DFT results

AuBi (P4/mmm, no. 123) by PBEsol → crystal density 14.70 g/cm^3, average nearest-neighbor distance ⟨dNN⟩ 3.100 Å, a 3.599 Å, c-axis lattice parameter 3.541 Å, ⟨dNN⟩ (Au site, 12-fold coordination) 3.257 Å
Cl2MoP2Re (P-6m2, no. 187), pressure: 3 GPa by PBE+D3(BJ) → a 2.962 Å, c-axis lattice parameter 12.47 Å, crystal density 7.271 g/cm^3, average nearest-neighbor distance ⟨dNN⟩ 2.488 Å, shortest P–neighbor distance in the first coordination shell 2.450 Å, longest P–X distance (X = first-shell neighbor) 2.450 Å